Simulation summary

* Tl2MnBr3Cl (space group Immm): HSE06 calculated E_gap 4.10 eV
* InAu2Mg4 (space group R-3m): r2SCAN CIE 1976 lightness 91, a* -2, CIELAB yellow-blue coordinate b* -1, CIELAB chroma 2
* TaV2Mo8 (space group C2/m): r2SCAN nearest-neighbour bond length d(V–Mo) 2.66 Å, dNN(Mo–Mo) 2.67 Å, nearest-neighbour bond length d(Ta–Mo) 2.73 Å
* CaLa2Ag (space group Immm): r2SCAN cell volume per atom 32.2 Å3/atom
* C22H24Cd2N10O12S2 (space group P-1): r2SCAN+rVV10 shifted to the HSE06 gap refractive index extrapolated to infinite wavelength 1.72, ε_inf 2.94, n at 589 nm 1.75, static electronic birefringence 0.139, optical birefringence at 589 nm 0.153, Abbe coefficient 33
* RbFeRuAs2 (space group I-4m2): r2SCAN nearest-neighbour bond length d(Fe–As) 2.42 Å, nearest-neighbour bond length d(Ru–As) 2.42 Å, nearest-neighbour bond length d(Rb–As) 3.53 Å
* PtPd3La2As4 (space group P-4m2): r2SCAN ε″ (interband, 3 eV) 11, ε″ (interband, 5 eV) 8.0
* LaPt3Ge (space group Cmcm): r2SCAN average QTAIM atomic volume of La 20.1 Å3, average QTAIM atomic volume of Pt 21.1 Å3, average QTAIM atomic volume of Ge 13.5 Å3
* Zn3Pd2Y (space group P6/mmm): r2SCAN shear modulus 46.6 GPa, tensile modulus 123 GPa, Poisson's ratio ν 0.33, ρ 8.15 g/cc, modulus of hydrostatic compression 117 GPa, Ranganathan–Ostoja-Starzewski anisotropy index 0.03
* VTlSbCl6 (space group P312): r2SCAN+U+rVV10 absolute value of the spin moment μS at the V site (SOC included) 2.49 μB
* Cu4Ru2La3 (space group C2/m): r2SCAN D(EF) 0.56 per eV per atom
* Tb3WO9B (space group P6_3): r2SCAN Pugh's ratio B/G 2.09, longitudinal acoustic velocity 5.33 km s⁻¹, shear wave velocity 2.88 km s⁻¹, vm 3.21 km s⁻¹, Debye temperature TD 419 K, κ_min 1.2 W/(m K)
* HfTi3In4 (space group Pmma): r2SCAN average QTAIM atomic volume of Hf 18.5 Å3, average QTAIM atomic volume of Ti 14.2 Å3, average QTAIM atomic volume of In 24.5 Å3
* Ga2AgPt2 (space group P4/mbm): r2SCAN CIE 1976 lightness 77, a* 2, CIELAB yellow-blue coordinate b* 5, CIELAB chroma 6
* Mg3Rb2Br8 (space group C2/m): r2SCAN+rVV10 formation energy per atom -1.78 eV per atom
* SrAlSi5O2N7 (space group P1): r2SCAN nearest-neighbour bond length d(Si–O) 1.62 Å, nearest-neighbour bond length d(Si–N) 1.68 Å, nearest-neighbour bond length d(Al–O) 1.78 Å, nearest-neighbour bond length d(Sr–N) 2.52 Å